DFT results

r2SCAN meta-GGA predicts that a Mo dopant on a Ru site (MoRu) in tetragonal Ti$_{4}$RuNi$_{3}$ (P4/mmm, No. 123) (substituted fraction x = 1/4) has a density of states N(E) averaged over approximately E$_{F}$ ± 0.4 eV of 1.118 states/eV per atom.
rev-vdW-DF2 predicts that substitutional Pb (PbGe) (site 1 of 2) in germanium-III (substituted fraction x = 1/48) (remark: doubtful: it includes the strain energy of another functional's geometry) has a ΔE$_{sub}$ of 0.85 eV.
WC gives a neutral Hg vacancy (VHg) (site 4 of 5) in monoclinic Be$_{2}$Hg$_{5}$Te$_{7}$ (Cm, No. 8) (42-site supercell) (remark: doubtful: the moment doesn't fit the electron count, so bands are partly filled on this k-mesh) a net spin magnetic moment per cell of 0.665 μ_B and a highest spin magnetic moment among all atomic sites of 0.043 μ_B.
r²SCAN+SOC gives trigonal HfPd$_{3}$Al$_{2}$ (P$\bar{3}$m1, No. 164) a density of states N(E) averaged over approximately E$_{F}$ ± 0.4 eV of 0.428 states/eV per atom.
r²SCANh gives an Au dopant on a Pt site (AuPt) (site 2 of 5) in rhombohedral Ti$_{5}$Pt$_{5}$Ge$_{3}$Si$_{2}$ (R3m, No. 160) (x_Au = 6.67%) a calculated electronic gap between occupied and empty levels of 0.000 eV.
DFT (PBEsol) gives orthorhombic CdZn$_{4}$SeTe$_{4}$ (Imm2, No. 44) (remark: without LO-TO splitting) a highest-frequency Γ mode without LO–TO splitting of 214 cm⁻¹.
r²SCAN+rVV10 gives tetragonal CsAuS$_{2}$ (P4/mbm, No. 127) a volume per atom of 28.5 Å3/atom.
r2SCAN meta-GGA predicts that a neutral Ti vacancy in ZrTiFe2 (P4/mmm) (32-atom cell) (remark: doubtful: the average over energy may be far from the value at the Fermi level itself, and can even change the other way) has a density of states N(E) averaged over approximately E$_{F}$ ± 0.4 eV of 0.460 states/eV per atom.
WC predicts that tetragonal CsSrBi (P4/nmm, No. 129) has a calculated E$_{gap}$ of 0.74 eV.
r²SCAN-L gives a (110)-oriented cubic ScPdNiGa surface (F$\bar{4}$3m, No. 216) (slab thickness = 4.3 Å) a work function Φ of 3.53 eV.
r²SCAN+rVV10 gives a neutral N vacancy (site 5 of 8) in ScAlN2 (Pm) (32-atom cell) a calculated widest DOS gap near the Fermi level E$_{F}$ of 2.183 eV and a calculated electronic gap between occupied and empty levels of 0.000 eV.
DFT (PBEsol) gives orthorhombic HgZnSe$_{2}$ (Pna2$_{1}$, No. 33) a bulk modulus of 57 GPa.